{"formula": "Ca2La3Si3O13", "sg": "No. 176", "xc": "r²SCAN", "splitting between the top valence band and the next same-spin band [eV]": 0.00, "magnitude of the VBM offset between spin channels [eV]": 0.03}
{"formula": "LaScNpO6", "sg": "No. 163", "xc": "r²SCAN", "splitting between the top valence band and the next same-spin band [eV]": 0.00, "magnitude of the VBM offset between spin channels [eV]": 0.66}